Simulation summary

According to DFT-PBEsol, HfGeSi₂N₄O₂ [P1, no. 1] (remark: doubtful: it includes the strain energy of another functional's geometry) has an E_mix (ref. GeSiN₂O and HfSiN₂O, both Cm) of 30.69 meV/atom.